DFT results

Ba5Ga6 (space group P63/mcm, hexagonal); r2SCAN meta-GGA; density of states at the Fermi energy 0.076 per eV per atom
AgAl5Ga6 (space group C2/m, monoclinic); r2SCAN meta-GGA; density of states at the Fermi energy 0.32 per eV per atom
B2CoNiY (space group I-4m2, tetragonal); r2SCAN meta-GGA; density of states at the Fermi energy 0.42 per eV per atom
rutile chromium dioxide; r2SCAN+U; density of states at the Fermi energy 0.14 per eV per atom
InMg2Ni (space group P4/mmm, tetragonal); r2SCAN meta-GGA; density of states at the Fermi energy 0.36 per eV per atom
IrTiV2 (space group Ama2, orthorhombic); r2SCAN meta-GGA; density of states at the Fermi energy 0.73 per eV per atom
CoGaRhZr (space group F-43m, cubic); r2SCAN meta-GGA; density of states at the Fermi energy 0.30 per eV per atom
Ta14Ni (space group P42/mnm); r2SCAN meta-GGA; density of states at the Fermi energy 0.83 per eV per atom